Crystal & Space group & Functional & Remark & Result \\
\hline
Al2CoRu2 & I4/mmm, tetragonal & LDA & - & μ_orb of the most magnetic element 0.087 μB; polycrystalline Poisson's ratio ν (Hill average) 0.282; polycrystalline P-wave velocity 6.562 km s⁻¹; vt (polycrystal) 3.615 km s⁻¹; Debye characteristic temperature from elastic data 513.4 K \\
Ba2CoN2 & I4/mmm & r2SCAN & doubtful & μ_orb of the most magnetic element 0.107 μB \\
InCo2Mn & Fm-3m, cubic & r2SCAN & doubtful & μ_orb of the most magnetic element 0.011 μB \\
HfMn2Al4 & I4/mmm & r2SCAN & doubtful & μ_orb of the most magnetic element 0.039 μB \\
Al2NiMn & P4/mmm, tetragonal & r2SCAN & doubtful & μ_orb of the most magnetic element 0.013 μB \\
CoFeMnScC & Pmmm, orthorhombic & r2SCAN & doubtful & μ_orb of the most magnetic element 0.033 μB; mixing energy relative to ScMnCo2C and ScMnFe2C in the P4/mmm structure 19.12 meV/atom \\